First-principles data

PET-MAD-S 1.6 (machine-learned potential) predicts that a (112̄0)-oriented surface of hexagonal Ta₄CN₃ in No. 187 (t_film = 7.4 Å) has a surface energy per unit area of 3.42 J/m².